crystal, system, method, remark, thickness-mode electromechanical coupling coefficient kt² [%]
Sc-substituted wurtzite GaN (25% of all cation sites) with substitution limited to every second c-plane cation layer, "stress-free, Ga36Sc12N48 cell", HSE06, not checked against measurements, 4.2
wurtzite ZnO with 25% Sr on the cation sublattice, "stress-free, one quasi-random Zn36Sr12O48 cell", LDA, not checked against measurements, 12.0